Computed values

formula; case; method; remark; result
monoclinic HfO2(-111) ALD starting surface with 2.3 terminal hydroxyls and 2.3 bridging hydroxyls (OH) per nm²; reaction O-H* + VOCl3 → O-VOCl2* + HCl (first ligand exchange), lateral cell area of 1.31 nm²; ωB97M-V//r2SCAN+rVV10; "r2SCAN+rVV10 missed its lab check on barriers; a lower path may exist; the path ends above the lowest product, and the step's own rise may be far lower; the products lie above the transition state; the saddle covers only part of the step; the saddle may be that of another motion"; overall activation energy, largest rise from any state to a later one, with desorption included 0.56 eV
gallium nitride; B_{Ga}-N_{i}, charge +2, Cs symmetry, local vibrational mode: the 4th highest of 11; r2SCAN meta-GGA; -; harmonic wavenumber shift Δν for ¹⁵N-for-¹⁴N substitution at the defect's nitrogen atom -18.3 cm-1
short-circuited Rh/o-Hf0.5Zr0.5O2/Rh heterostructure (polar Pca2_1 phase, all layers (111)-oriented); 6 cation planes thick, ordered alloy, fcc Rh strained to fit the film, abrupt single-domain model, polarization counted from cubic fluorite, with 1/2 O added and 1/2 H added for each outermost cation at its top interface, at the bottom electrode; LDA on r2SCAN+rVV10 geometries; "the same calculation in r2SCAN+rVV10 missed its lab check; includes any change in the interface's bonding"; Φn(P away from electrode) − Φn(P toward electrode) -0.06 eV
MoI4 on Si-terminated tetragonal MoSi2(112) with 5.6 preadsorbed I atoms per nm²; lateral cell area: 1.24 nm²; rev-vdW-DF2; "this method missed its lab check on clean surfaces; the surface itself rearranges; an adsorbed state may be short-lived; it may split as it lands; the search may have missed a lower arrangement of the layer; it binds differently on the clean surface"; E_ads − E_ads(clean surface), positive if weaker 2.91 eV
Si monomer on Rh(110); -; transition-state theory on r2SCAN+rVV10 with PBEsol's prefactor; "this method missed its lab check on barriers; the slab's magnetism may be an artefact; the prefactor is assumed, and may be tenfold off"; "exchange frequency per pathway with a surface atom at 25 °C 51000 s⁻¹; exchange frequency per pathway with a surface atom at 100 °C 1.9e+06 s⁻¹; exchange frequency per pathway with a surface atom at 250 °C 1.1e+08 s⁻¹; exchange frequency per pathway with a surface atom at 400 °C 1.1e+09 s⁻¹"
Zn at the Σ19 (331)[1-10] symmetric tilt grain boundary in fcc Cu; substituting for Cu, 0.9 solute atoms per nm²; r2SCAN meta-GGA; -; "shortest Zn-Cu contact 2.54 Å; Zn solute Bader net charge 0.27 e; grain boundary expansion relative to the clean boundary, measured along the boundary normal 0.01 Å"
amorphous mixed oxide of indium, gallium and zinc in the atomic proportions 3:2:1; "O atom (bonded to 1 In, 1 Ga and 1 Zn; 3.15 Å from the defect) at interstitial H (charge -1; as a hydroxyl; nearest metals Ga at 2.3 Å, In at 2.3 Å, In at 2.6 Å, In at 2.9 Å and Ga at 2.9 Å)"; r2SCAN meta-GGA; "such values missed their lab check; a learned potential made the glass; it may ionize in a larger cell; metals trap two of the electrons, and in HSE06 such forms are almost never as stable as charge +1"; "oxygen-17 quadrupolar coupling C_Q 5.74 MHz; asymmetry parameter of the nuclear quadrupole interaction 0.45"
bare (110)-oriented RuO2 surface; ordered monolayer of the thiol C6H6S (R-SH → RS* + H*, R = phenyl, H* on a surface anion), coverage 2.55 molecules nm⁻², 1 per surface cell; r2SCAN+rVV10 on rev-vdW-DF2 geometries; "this kind of calculation missed its lab check; r2SCAN+rVV10's magnetism here may be an artefact; such changes were mostly too negative; without spin, though the layer may be magnetic"; work function change upon coating -1.14 eV
subsurface Cl_i beneath Co/Si-terminated CoSi(100); 1.3 Cl nm⁻², minimum-energy site for 2.15 Å ≤ depth ≤ 4.3 Å; RPBE on rescaled rev-vdW-DF2 geometries; "the same calculation in rev-vdW-DF2 missed its lab check on pure metals; the clean slab may be magnetic; metastable, as a structure with a displaced host atom lies over 1 eV lower"; reaction energy for HCl(g) → Cl(absorbed) + ½ H2(g) (negative if exothermic) 8.84 eV
reaction Ru(Me-amd)2(CO)2* → Ru(CH3NC(CH3)NCH2)(Me-amd)(CO)2* + H* on Al-terminated RuAl(100) precovered with 13.6 H per nm²; 1.61 nm² cell, Me-amd: N,N'-dimethylacetamidinate; RPBE//rev-vdW-DF2; -; "ETS − EIS, with the adsorbed reactant as initial state 1.42 eV; energy of the activated complex relative to the reactant in the gas phase 0.51 eV"
a-In-Ga-O (cation ratio In:Ga = 1:1); "O atom (bonded to 3 In; 2.20 Å from the defect) at interstitial H (charge +1; as a hydroxyl; nearest metals In at 2.6 Å, In at 2.6 Å, In at 3.0 Å, In at 3.4 Å and In at 3.4 Å)"; LAK on r2SCAN geometries; "such values missed their lab check; a learned potential made the glass; the sign means little, as η is near 1"; oxygen-17 quadrupolar coupling C_Q -2.64 MHz
amorphous As2Se3; reaction As-Se + HCl → As-Cl + H-Se of one molecule with one As-Se bond, at one 2.4 Å bond picked as typical, with the attacked As bonded to 3 Se, and the leaving Se to 1 Se and 1 As at an angle of 97° to the bond; PBE0-D3(BJ) on r2SCAN+rVV10 geometries; "barely checked against measurements; a learned potential made the glass; other bonds change too; probably about 0.2 eV too low, to judge by coupled cluster on molecules; the highest of 2 saddles"; reaction barrier measured from the molecule's most stable state beside the bond 1.48 eV
a-In-Zn-O (cation ratio In:Zn = 1:1); hydroxyl's O at interstitial H (charge +1); LAK on r2SCAN geometries; "such values missed their lab check; a learned potential made the glass; some sites aren't minima in HSE06; some sites include a lasting rearrangement of the glass"; "28-site mean of the magnitude of C_Q = eQV_zz/h for O-17 4.93 MHz; smallest absolute ¹⁷O quadrupole coupling constant C_Q among 28 sites 2.12 MHz; largest absolute ¹⁷O NQCC (C_Q) of 28 oxygen sites 7.21 MHz; variability (1 SD) in the magnitude of the ¹⁷O QCC (C_Q) across 28 sites 1.24 MHz; mean abs(C_Q) of ¹⁷O bonded to 2 In and 1 Zn (9 sites) 4.64 MHz; ¹⁷O quadrupole coupling constant magnitude C_Q averaged over the 8 sites where the ¹⁷O bonds to 3 In 4.92 MHz"
gaseous Al2Ni(acac)4(OiPr)4; from the crystal with space group Ccce, 2 formula units per primitive cell; r2SCAN on an unrelaxed geometry taken from a crystal; -; energy of the S = 0 state relative to the S = 1 state 142 kJ mol⁻¹
amorphous mixed oxide of indium, gallium and zinc in the atomic proportions 2:1:1; O atom (neighbours In at 2.04 Å (which has 4 O), In at 2.12 Å (5 O), In at 2.21 Å (6 O), In at 2.35 Å (6 O)), pristine structure from quench run 6, 1 eV line broadening, absolute energy scale set by the measured peak of ZnO; r2SCAN with half a core hole; "not checked against measurements; a learned potential made the glass"; "peak absorption cross section at the oxygen K edge (1st peak out of 2) 0.88 Mb; O K-edge XANES peak height (absolute cross section, 2nd of 2 peaks) 1.19 Mb"
S-exchanged, initially bare MgO(100) (8.5 O nm⁻² replaced); A = 1.41 nm² per surface cell; r2SCAN+rVV10; a rebuilt layer, which a real surface needn't reach; "mean Bader charge before the modification, lifted surface Mg bonded to 4 S of the added atoms 1.74 e; mean Bader charge on the modified surface, lifted Mg bonded to 4 added S 1.67 e"